[r2SCAN+rVV10] ZnBe2Te3 [Cc]: formation energy from the elements = -0.47 eV/atom
[r²SCAN] AuGaHfO3 [P2_1/c]: formation energy from the elements = -2.44 eV/atom
[r²SCAN] Ba2Sr3O5 [Immm]: formation energy from the elements = -2.87 eV/atom
[r2SCAN+rVV10] YTaF8 [C2/c]: formation energy from the elements = -3.87 eV/atom
[r2SCAN+U] MnRuO4 [P21/c]: formation energy from the elements = -1.57 eV/atom
[r²SCAN] ZnHf2O5 [P2_1/c]: formation energy from the elements = -3.18 eV/atom
[r2SCAN+rVV10] Sc2Te3 [C2/c], spin polarization neglected: formation energy from the elements = -1.40 eV/atom
[r²SCAN] W9C [P1]: formation energy from the elements = 0.03 eV/atom
[r²SCAN] ZnBe3WN4 [R3m]: formation energy from the elements = -0.82 eV/atom
[r²SCAN] InGeO [P4_2/mcm]: formation energy from the elements = -1.01 eV/atom
[r2SCAN+rVV10] RhTaMoO7 [P1], spin polarization neglected: formation energy from the elements = -2.16 eV/atom
[r2SCAN+rVV10] CaY2Po4 [C2/m]: formation energy from the elements = -1.43 eV/atom